Within r2SCAN + one-dimensional multiphonon theory with HSE06 coupling, In on Si's site next to Se on Si's site in diamond cubic Si (Fd-3m) (net spin 0 μB at charge +1 and 1 μB at charge 0) (remark: from an extrapolated curve; other routes probably dominate; such values missed their lab check badly, and real capture can be far faster) is found to have a direct NMP electron capture cross section, 300 K, charge state +1 of 7.8e-15 cm². Cr replacing Hf (Cr(Hf)) in ordered Hf0.5Zr0.5O2 (Pc) (total magnetic moment 1 μB for q = +1 and 2 μB for q = 0) was studied in r2SCAN + one-dimensional multiphonon theory with HSE06 coupling (remark: the host also self-traps holes; from an extrapolated curve; such values missed their lab check badly, and real capture can be far faster), where its direct NMP hole capture cross section, 300 K, charge state 0 equals 3.2e-16 cm². Within DD-r2SCAN + one-dimensional multiphonon theory with HSE06 coupling, the Sr–vacancy complex (Sr(Hf)–V(O)) in monoclinic HfO2 (P21/c) (3-fold Hf-coordinated O site, mean distance 2.08 Å, total magnetic moment 0 μB for q = +2 and 1 μB for q = +1, metastable configuration for q = +1) (remark: one charge is never the lowest (negative U); from an extrapolated curve; other routes probably dominate; such values missed their lab check badly, and real capture can be far faster) is found to have a direct NMP electron capture cross section, 300 K, charge state +2 of 6.6e-17 cm². Within HSE06 + one-dimensional multiphonon theory, the Mn–Sn complex (Mn(Ga)–Sn(Ga)) in wurtzite GaN (P63mc) (total magnetic moment 3 μB for q = +2 and 4 μB for q = +1) (remark: the pair isn't bound at some charges; such values missed their lab check badly, and real capture can be far faster) is found to have a direct NMP hole capture cross section, 300 K, charge state +1 of 1.1e-16 cm², a direct NMP hole capture cross section, 150 K, charge state +1 of 2.7e-17 cm², a direct NMP hole capture cross section, 450 K, charge state +1 of 2e-16 cm², a hole trapping coefficient at 300 K via direct multiphonon emission, trap charge state +1 prior to capture of 1.1e-09 cm³/s and an apparent activation energy E_σ for hole capture at charge +1, from the cross-section near 300 K of 0.04 eV. The S–C complex (S(C)–C(i)) in 4H-CSi (P63mc) (at the h site of C, total magnetic moment 0 μ_B for q = 0 and 1 μ_B for q = -1) was studied in DD-r2SCAN + one-dimensional multiphonon theory with HSE06 coupling (remark: it has rearranged away from the named sites; from an extrapolated curve; such values missed their lab check badly, and real capture can be far faster), where its direct NMP electron capture cross section, 300 K, charge state 0 equals 3.2e-14 cm². Within HSE06 + one-dimensional multiphonon theory, Ni replacing Sn (Ni(Sn)) in rutile O2Sn (total magnetic moment 3 μB for q = -1 and 2 μB for q = -2) (remark: the spin is unsure; other routes probably dominate; such values missed their lab check badly, and real capture can be far faster) is found to have a direct NMP electron capture cross section, 300 K, charge state -1 of 1.4e-20 cm², a direct NMP electron capture cross section, 150 K, charge state -1 of 6e-21 cm², a direct NMP electron capture cross section, 450 K, charge state -1 of 2e-20 cm², a direct multiphonon rate coefficient for electron capture at T = 300 K into the defect with initial charge q = -1 of 3.5e-13 cm³/s, a thermal activation energy of σ_n near 300 K, electron capture at q = -1 of 0.02 eV and a direct NMP hole capture cross section, 300 K, charge state -2 of 3.5e-18 cm². Au replacing Mg (Au(Mg)) in rock-salt MgO (total magnetic moment 0 μB for q = +3 and 1 μB for q = +2) was studied in HISS + one-dimensional multiphonon theory with HSE06 coupling (remark: other routes probably dominate; the repulsion is overstated; such values missed their lab check badly, and real capture can be far faster), where its direct NMP hole capture cross section, 300 K, charge state +2 equals 2.2e-24 cm². Within DD-r2SCAN + one-dimensional multiphonon theory with HSE06 coupling, an O self-interstitial (O(i)) in β-Ga2O3 (total magnetic moment 1 μB for q = +1 and 0 μB for q = 0) (remark: the host also self-traps holes; from an extrapolated curve; such values missed their lab check badly, and real capture can be far faster) is found to have a direct NMP hole capture cross section, 300 K, charge state 0 of 6.6e-16 cm². Within r2SCAN + one-dimensional multiphonon theory with HSE06 coupling, Mn on Ti's site in tetragonal SrTiO3 (I4/mcm) (net spin 3 μB at charge 0 and 4 μB at charge -1) (remark: depends on the cell's size; may include a distortion of the host itself; from an extrapolated curve; such values missed their lab check badly, and real capture can be far faster) is found to have a direct NMP electron capture cross section, 300 K, charge state 0 of 7.8e-19 cm². An interstitial H atom (H(i)) in TeZn (F-43m) (total magnetic moment 0 μB for q = +1 and 1 μB for q = 0) was studied in r2SCAN + one-dimensional multiphonon theory with HSE06 coupling (remark: one charge is never the lowest (negative U); other routes probably dominate; such values missed their lab check badly, and real capture can be far faster), where its direct NMP hole capture cross section, 300 K, charge state 0 equals 5e-20 cm². Within HISS + one-dimensional multiphonon theory with HSE06 coupling, Si on Al's site next to a vacancy of N in wurtzite AlN (P63mc) (net spin 0 μB at charge +2 and 1 μB at charge +1) (remark: the pair isn't bound at some charges; from an extrapolated curve; other routes probably dominate; such values missed their lab check badly, and real capture can be far faster) is found to have a direct NMP electron capture cross section, 300 K, charge state +2 of 2.6e-21 cm².